- Sr3Sc2HfAs6 (C2/m): r²SCAN+rVV10 E_form -1.33 eV/atom
- Ta2PtGa3 (P63/mmc): DFT-r2SCAN E_form -0.45 eV/atom
- Rb3NaCd2F9 (P-3m1): DFT-r2SCAN E_form -2.61 eV/atom
- CaP4 (P21/c): DFT-r2SCAN E_form -0.60 eV/atom
- Ba3Pd2Ag7 (R-3m): DFT-r2SCAN E_form -0.23 eV/atom
- Ba4Mn3O7(BO3) (Amm2): r²SCAN+U E_form -2.69 eV/atom
- Au14ZnIn (P4/mmm): DFT-r2SCAN E_form -0.06 eV/atom
- Ca2PdCuP2 (P-6m2): DFT-r2SCAN E_form -1.06 eV/atom